DFT results

Task: estimate the HSE06 result for a (100)-oriented film of Fr2SnI4 (thickness ≈ 9 Å, indices referred to the ordered cell).
Answer: calculated smallest direct gap 1.692 eV